formula & space group & case & functional & magnetic moment [μB/atom] \\
\hline
MnGe$_2$ & I4/mcm & (101) facet, 13.2 Å thin film & MS0 & 0.82 \\